Computed values

orthorhombic Ga2Ge2S5 (Pna21, No. 33), temperature: 300, mass of: Ge, mass: 118.7 by Boltzmann equation in r²SCAN, with Ge's mass set to 118.7 → orientation-averaged phonon thermal conductivity at 300 K from the Boltzmann transport equation using r²SCAN and a modified mass for one element 2.69 W m-1 K-1, r2SCAN Boltzmann-transport lattice thermal conductivity κ_l along the best-conducting direction at 300 K after mass substitution on one element 3.12 W m-1 K-1, smallest principal component of the lattice thermal conductivity tensor at 300 K from the Boltzmann transport equation with r²SCAN and a modified mass for one element 2.16 W m-1 K-1, κ_lat anisotropy ratio (max/min) at 300 K from the r2SCAN phonon BTE with mass substitution on a single element 1.45, isotopically pure average lattice thermal conductivity at 300 K (r2SCAN, BTE, one element's mass changed) 2.74 W m-1 K-1, mean phonon Γ/ω at 300 K (r2SCAN BTE, atomic mass of one species altered) 1.24 %
monoclinic Ni3Sb2Te2 (Cm, No. 8) by r²SCAN → r2SCAN electron-phonon resistivity at 300 K in the lowest-resistivity direction 16.63 μΩ cm, r2SCAN electrical resistivity anisotropy ratio (max/min) 2.65, electrical resistivity due to phonon scattering at 77 K, calculated with Ziman's formula and the r2SCAN functional 3.98 μΩ cm, temperature coefficient of resistivity (TCR) due to electron-phonon scattering at 300 K, calculated with r2SCAN 0.352 % per K, Drude relaxation time at 300 K (r2SCAN) 12.3 fs, r2SCAN plasma frequency 4.28 eV